Formula	Space group	System	Functional	Result
K₃BaSe₂Br	P4/mmm	-	PET-OMat-S (machine-learned potential)	heat of formation -1.48 eV atom⁻¹
Zr₃SSe₅	-	2D slab	hybrid DFT (HSE06)	valence band maximum below the vacuum level 6.18 eV
Sn₂CdSeTe₂	P2₁/m	-	PET-OMat-S (machine-learned potential)	lowest zone-centre optic mode frequency (negative when imaginary) 32.03 1/cm
NbReCo₂P₂	Pmn2₁	-	PET-OMat-S (machine-learned potential)	heat of formation -0.62 eV atom⁻¹